{"formula": "Pb3Sn2HgSe6", "sg": "P-1, triclinic", "case": "substitutional antimony on the lead site (Sb_{Pb}) (site 2 of 2), 1/9 substitution", "xc": "hybrid DFT (HSE06)", "remark": "doubtful: it includes the strain energy of another functional's geometry", "ΔE_sub [eV]": 1.08}
{"formula": "CdSbSe2I", "sg": "C2/m", "case": "(100) surface, 13.5 Å film", "xc": "HISS+SOC", "calculated direct band gap [eV]": 1.455}
{"formula": "Zr3Zn3N", "sg": "Fd-3m", "case": "Ti substituting for Zr, 1 in 12", "xc": "DFT (r2SCAN)", "near-Fermi-level density of states (DOS, window half-width ≈ 0.4 eV) [states/eV per atom]": 0.619}
{"formula": "AgCu", "sg": "P2_1/m, monoclinic", "case": "(001) surface, 17.9 Å slab", "xc": "DFT (r2SCAN)", "E_vac − E_F [eV]": 4.31}
{"formula": "Ru4NiSi5", "sg": "C2/m, monoclinic", "case": "(100) surface, 5.9 Å slab", "xc": "TM", "calculated electronic band gap [eV]": 0.00}
{"formula": "chalcopyrite copper gallium diselenide", "sg": "I-42d, tetragonal", "case": "substitutional titanium on the gallium site (Ti_{Ga}), 1/8 substitution", "xc": "DFT (r2SCAN)", "ΔE_sub [eV]": -0.73}
{"formula": "4Hb-TaSe2", "sg": "P63/mmc", "xc": "BEEF-vdW", "near-Fermi-level density of states (DOS, window half-width ≈ 0.4 eV) [states/eV per atom]": 0.575}
{"formula": "Co3Ag4Cu5", "sg": "P3m1", "xc": "DFT-PBEsol", "unit cell dimension a [angstrom]": 2.652, "c-axis length [angstrom]": 25.73}
{"formula": "BaMnCoP2", "sg": "I-4m2, tetragonal", "xc": "DFT (r2SCAN)", "mean atomic volume [Å3/atom]": 17.9}
{"formula": "Co2NiAgAl4", "sg": "Cmmm, orthorhombic", "case": "(100) surface, 15.1 Å slab", "xc": "DFT (r2SCAN)", "surface energy per unit area [J/m2]": 1.89}
{"formula": "Sr2Ca3LaTe6", "sg": "C2/m, monoclinic", "case": "substitutional barium on the strontium site (Ba_{Sr}), 1/6 substitution", "xc": "SG4", "near-Fermi-level density of states (DOS, window half-width ≈ 0.4 eV) [states/eV per atom]": 0.296}
{"formula": "Mg2PdNi", "sg": "P4/mmm, tetragonal", "xc": "hybrid DFT (HSE06)", "near-Fermi-level density of states (DOS, window half-width ≈ 0.4 eV) [states/eV per atom]": 0.267}
{"formula": "A15 V3Au", "sg": "Pm-3n, cubic", "case": "substitutional germanium on the gold site (Ge_{Au}), 1/8 substitution", "xc": "DFT-PBEsol", "near-Fermi-level density of states (DOS, window half-width ≈ 0.4 eV) [states/eV per atom]": 1.294}
{"formula": "Li2NiCuO4", "sg": "P2/m, monoclinic", "xc": "hybrid DFT (HSE06)", "near-Fermi-level density of states (DOS, window half-width ≈ 0.4 eV) [states/eV per atom]": 0.115}
{"formula": "Sc2InAlN4", "sg": "P4mm, tetragonal", "case": "substitutional calcium on the scandium site (Ca_{Sc}) (site 2 of 2), 1/8 substitution", "xc": "DD-RSH-CAM", "calculated widest band gap in the vicinity of the Fermi level [eV]": 1.601, "calculated energy of the lowest unoccupied state relative to the highest occupied state [eV]": 0.000}
{"formula": "Rb2MgCdF6", "sg": "Fm-3m, cubic", "xc": "DFT-PBEsol", "bulk modulus [GPa]": 67}